Calculated properties

PBEsol on HSE06 bands + SOC predicts that β-BeO has an electron mobility at 300 K (mean over directions) of 431.3 cm²/(V s), an electron mobility at 300 K (in the basal plane) of 405.6 cm²/(V s) and an electron mobility at 300 K (along c) of 482.7 cm²/(V s).
WC predicts that Rb2KTeH in P4/mmm has an energy of formation of -0.68 eV/atom.
r2SCAN gives Hf3ZrSn2 in P-4m2 ((001) biaxial strain, ε_∥ = -1.5%, ε_⊥ = 0) a density of states within about 0.2 eV of the Fermi level of 0.632 states/eV per atom, an energy relative to the unstrained cell of 7.024 meV/atom and a mean in-plane stress, positive in tension of -3.502 GPa.
PET-OMAD-S+D3(BJ) (machine-learned potential) gives Sb2SnSe5 in P1 a volume of 28.2 Å³/atom.
PET-OMat-S (machine-learned potential) predicts that WAlC2 in P3m1 (remark: without LO-TO splitting) has a top optical phonon of 781 cm-1.
PET-OMat-S (machine-learned potential) gives TiNbZn6 in P4/mmm a bulk modulus of 116 GPa.
MACE-MPA-0 (machine-learned potential) predicts that Ti2Pt3Ga in P4/mmm has an elastic constant C44 of 52.23 GPa and a Poisson's ratio (Hill average) of 0.387.
B3PW91 predicts that BaSiO3 in Pm-3m (same cell size and shape as SrSiO3) has a calculated band gap of 4.78 eV.